{"formula": "In2Al3As2Sb3", "sg": "R3m, #160", "xc": "HSEsol", "average volume per atom [Å³/atom]": 28.2}